Simulation summary

Compound & Space group & Functional & Remark & Energy of formation [eV per atom] \\
\hline
trigonal Pd$_{3}$Ga$_{2}$ & P$\bar{3}$m1, no. 164 & GGA-PBEsol & - & -0.5 \\
YHf2Al4 & I4/mmm & LDA & doubtful: it includes the strain energy of another functional's geometry & -0.4 \\
tetragonal Ti$_{2}$CrAg & P4/mmm, no. 123 & revTPSS & - & 0.0 \\
tetragonal ZnIn$_{2}$SnAs$_{4}$ & I$\bar{4}$2m, no. 121 & GGA-PBEsol & - & -0.2 \\
orthorhombic Fe$_{7}$Pd & Pmmm, no. 47 & rVV10 & - & 0.1 \\
rhombohedral NbSnPtS$_{6}$ & R3, no. 146 & r²SCAN+rVV10 & - & -0.7 \\
tetragonal CaIr$_{2}$Ga$_{2}$ & P4/mbm, no. 127 & r²SCAN & - & -0.6 \\
tetragonal Pt$_{3}$PdIn$_{2}$ & P4/mmm, no. 123 & GGA-PBEsol & - & -0.3 \\
rhombohedral Ga$_{2}$S$_{2}$Te & R$\bar{3}$m, no. 166 & r²SCAN+D3(BJ) & - & -0.5 \\
rhombohedral Pb$_{3}$Ge$_{12}$Si & R3m, no. 160 & GGA-PBEsol & - & 0.2 \\
monoclinic In$_{5}$AlAs$_{6}$ & Pm, no. 6 & PET-MAD-S 1.6 (machine-learned potential) & - & -0.4 \\
cubic Ca$_{3}$GeO$_{5}$ & P$\bar{4}$3m, no. 215 & r²SCAN & - & -2.8 \\
rhombohedral PdCu$_{2}$Zn$_{2}$ & R$\bar{3}$m, no. 166 & r²SCAN+D3(BJ) & - & -0.2 \\
hexagonal PtSSe & P6$_{3}$mc, no. 186 & rev-vdW-DF2 & - & -0.4 \\
monoclinic Ru$_{2}$SiGe & P2$_{1}$, no. 4 & r²SCAN+SOC & - & -0.4 \\
monoclinic Ti$_{6}$CSe$_{2}$ & C2/m, no. 12 & PET-OMat-S (machine-learned potential) & - & -0.8 \\
AgZnCdTlS4 & Aem2 & AM05 & doubtful: it includes the strain energy of another functional's geometry & -0.4 \\
WMn2AlB4 & Pmmm & RPA@PBEsol & doubtful: it includes the strain energy of another functional's geometry & -0.3 \\
monoclinic MgAgCl$_{3}$ & P2$_{1}$/m, no. 11 & LDA & doubtful: it includes the strain energy of another functional's geometry & -1.4 \\
cubic Ni$_{7}$Sb & Fm$\bar{3}$m, no. 225 & PET-OMat-S (machine-learned potential) & - & 0.0 \\
monoclinic MoPt$_{2}$Se$_{5}$Te & Cm, no. 8 & r²SCAN+rVV10 & - & -0.4 \\
orthorhombic KCNSe & Pbcm, no. 57 & GGA-PBEsol & - & -0.3 \\
CdMg3Se2Te2 & R3m & r²SCAN & - & -1.1 \\
triclinic CrOBrCl$_{3}$ & P1, no. 1 & r²SCAN+rVV10 & - & -0.9 \\